Computed values

amorphous oxide with a metal composition of In:Ga:Zn = 5:1:3, Zn atom (bonded to 4 O; 2.56 Å from the defect) at an O vacancy holding two H (charge +2; as one H on metal and a hydroxyl; the missing O was bonded to 2 In and 1 Zn; nearest metals In at 2.0 Å, In at 2.1 Å, Zn at 2.3 Å, In at 3.2 Å and Zn at 3.3 Å) | r2SCAN meta-GGA (remark: not checked against measurements; a learned potential made the glass; without the cell's charged background, about 0.2 eV higher per unit of positive charge; with the core hole its sign may differ) | initial-state Zn 1s core-level shift (CLS) from the mean Zn binding energy in the defect-free film 0.05 eV | defect-induced initial-state shift in the Zn 1s binding energy of the same atom 0.02 eV